First-principles data

At the PBE0-D3(BJ) level, the gas-phase reaction Hf(nPr)Cl3 → HfCl3 + nPr shows an initial-state Hf-C bond length for the ligand that is lost of 2.162 Å, a total bond order to the leaving ligand (Wiberg-Mayer analysis) of 0.91, an inverse compliance constant of the breaking bond of 215 N/m, a Σq_Bader over the atoms of the leaving ligand, reactant state of -0.46 e and an unrelaxed electronic dissociation energy of 356 kJ mol⁻¹.